DFT results

Formula; Case; Method; Remark; Transition-state energy relative to the initial state, excluding zero-point energy [eV]
outward fluorine transport at the (110)-oriented copper surface; 1.8 F·nm⁻², most stable 2.15–4.3 Å subsurface site → most stable surface site; r2SCAN+rVV10 on rescaled rev-vdW-DF2 geometries; "not checked against measurements; a whole plane shifted sideways, so it may depend on the slab's size; metastable, as a structure with a displaced host atom lies lower; the saddle leads to a state with a displaced host atom; not the effective barrier, as the route passes a lower minimum that would trap the atom"; 0.05
migration of the F atom from a deeper site toward the Si-terminated (011) surface of PtSi; lattice axes b < a < c, F coverage 10.1 nm⁻² (8 atoms per cell), most weakly bound adatom moved from its most stable site up to 2.37 Å deep to its most stable surface site, other adatoms remaining on the surface; rev-vdW-DF2; "not checked against measurements; the layer reconstructs the surface, and other reconstructions may be lower; metastable, as a structure with a displaced host atom lies lower; a lower minimum on the inner side makes the barrier from there higher; the saddle leads to a state with a displaced host atom; the saddle leads to a state with another adatom moved; not the effective barrier, as the route passes a lower minimum that would trap the atom"; 0.13
inward migration of oxygen at the stepped (211) surface of rhodium; oxygen at 1.4 atoms per nm², moving from its lowest energy minimum at depths up to 2.15 Å to its lowest at depths of 2.15 to 4.3 Å; BEEF-vdW on rescaled rev-vdW-DF2 geometries; "not checked against measurements; not the effective barrier, as the route passes a lower minimum that would trap the atom"; 2.05
outward hydrogen transport at the (110)-oriented molybdenum surface; H coverage 10.7 nm⁻² (6 per cell), least strongly bound atom, lowest-energy site at depth 2.15–4.3 Å → lowest-energy subsurface site at depth ≤ 2.15 Å, others stay on the surface; r2SCAN+rVV10 on rescaled rev-vdW-DF2 geometries; "not checked against measurements; not the effective barrier, as the route passes a lower minimum that would trap the atom"; 0.35
P diffusion into the Ni/Si-terminated NiSi(111) surface; lattice setting b < a < c, 1.3 × 10¹⁴ P atoms/cm², initial state the most stable site at depth ≤ 2.15 Å, final state the most stable site at depth 2.15–4.3 Å; rev-vdW-DF2; "not checked against measurements; metastable, as a structure with a displaced host atom lies over 1 eV lower; the saddle leads to a state with a displaced host atom; not the effective barrier, as the route passes a lower minimum that would trap the atom"; 1.08
outward diffusion of O at the ferromagnetic Ni(111) surface; the most weakly bound atom of an adsorbed layer of 4.2 O atoms/nm² (2 per cell), with the others left on the surface, from its most stable site 2.15 to 4.3 Å deep to that up to 2.15 Å deep; r2SCAN+rVV10 on rescaled rev-vdW-DF2 geometries; "not checked against measurements; not the effective barrier, as the route passes a lower minimum that would trap the atom"; 1.03
out-diffusion of S at the tetragonal MoSi2(112) surface with Si termination; 1.2 × 10¹⁴ S atoms/cm², migration from the most favorable site 2.15–4.3 Å deep to the most favorable one no deeper than 2.15 Å; rev-vdW-DF2; "not checked against measurements; metastable, as a structure with a displaced host atom lies over 1 eV lower; the saddle leads to a state with a displaced host atom; not the effective barrier, as the route passes a lower minimum that would trap the atom"; 0.97